Simulation summary

PBEsol on r2SCAN+rVV10 geometries predicts that a freestanding HfO2 membrane with (001) faces and 6 cation layers, derived from the polar oIII polymorph (Pca2_1) (polar axis along c, uptake of 1 HCl per face per 26 Å² cell, face polarity as cut) (remark: not checked against measurements; the film left that phase as it relaxed, and what it became depends on the search; rough, as the bare film leaves this phase) has an integral adsorption energy per HCl, starting from the uncovered film (negative for exothermic uptake) of -1.961 eV.
LDA on r2SCAN+rVV10 geometries predicts that a freestanding ZrO2 membrane with (011) faces and 8 cation layers, derived from the polar oIII polymorph (Pca2_1) (polar axis c, with 1 × (O added as a peroxide) on each face per 38 Å² cell, faces named by its polarization as cut) (remark: not checked against measurements; the film left that phase as it relaxed, and what it became depends on the search; rough, as the bare film leaves this phase) has an adsorption energy per O atom as peroxide, relative to the bare film and O2 (negative if favorable) of -0.278 eV.
LDA on r2SCAN+rVV10 geometries gives a freestanding Hf0.5Zr0.5O2 membrane with (001) faces and 4 cation layers, derived from the polar oIII polymorph (Pca2_1) (slab with 2 H2O taken up per side in a 26 Å² cell, c as the polar axis, Hf planes alternating with Zr planes, positive/negative faces defined as cut) (remark: the same calculation in r2SCAN+rVV10 missed its lab check; the film left that phase as it relaxed, and what it became depends on the search; rough, as the bare film leaves this phase) an integral adsorption energy per H2O, starting from the uncovered film (negative for exothermic uptake) of -1.922 eV.